Calculated properties

With DFT (r2SCAN), we obtain for MnCo2 in Cmmm an absorption of a small sphere in water (400 to 700 nm) of 13 μm²/μm³ and an absorption of a small sphere in water (700 to 1350 nm) of 4.4 μm²/μm³.
Calculations on BaAu2O4 in I4_1/a, No. 88 with DFT (r2SCAN) yield an electron density of states mass of 5.9 m_e, an effective density of conduction states at 300 K of 3.6e+20 per cm³, a distance to the next conduction band of 0.32 eV, a hole mass of 4.8 m_e, a hole density of states mass of 14 m_e and an effective density of valence states at 300 K of 1.3e+21 per cm³.
Calculations on Ta2Mn3Sn in P63/mmc with DFT (r2SCAN) yield a net moment of 0.0 μB/atom.
Calculations on Cs3Cu2CdBr9 in P-3m1, No. 164 with r²SCAN+U+rVV10 yield a volume of 29 Å³/atom.
With r²SCAN+rVV10, we obtain for InSn3I8 in R-3m, No. 166 a sizes of spin moments (with spin-orbit coupling, In) of 0.24 μB.
Calculations on Ca3PtAg2 in Cmmm, No. 65 with DFT (r2SCAN) yield a reflectance (450 nm) of 52 %, a reflectance (550 nm) of 64 %, a reflectance (633 nm) of 71 % and a reflectance (650 nm) of 70 %.
With r²SCAN+rVV10, we obtain for C16H10S2 in P-1 an electron density of states mass of 3.5 m_e, an effective density of conduction states at 300 K of 1.7e+20 per cm³, a distance to the next conduction band of 0.05 eV, a hole mass of 15 m_e, a hole density of states mass of 8.7 m_e and an effective density of valence states at 300 K of 6.4e+20 per cm³.
Calculations on La2Ni5B4 in C2/m, No. 12 with DFT (r2SCAN) yield an interband ε2 (3 eV) of 13 and an interband ε2 (5 eV) of 7.7.